RPBE predicts that the (10-14) surface of ThZrN2 (R-3m) has a dissociative chemisorption energy of CH₄ with fragments on neighbouring sites at the RPBE level of 0.59 eV.
RPBE predicts that the (201) surface of Th2Ir2In (P4/mbm) (remark: on (201), nearest to Ir and Th) has a dissociative chemisorption energy of CH₄ with fragments on neighbouring sites at the RPBE level of 0.62 eV.